Calculated properties

## BaV13O18 (R-3)
HSE results
formation energy: -2.7 eV/atom

## Ag3Sn6As (P3)
r²SCAN results
density: 6.65 g/cm³
energy above competing phases: 63 meV/atom
cohesive energy: 3.06 eV/atom
states at Fermi level: 0.23 per eV per atom

## Ga2Ge7 (R-3m)
r²SCAN results
formation energy: 0.0 eV/atom

## IrSbTe (P2_13)
r²SCAN results
net magnetic moment: 0.0 μB/atom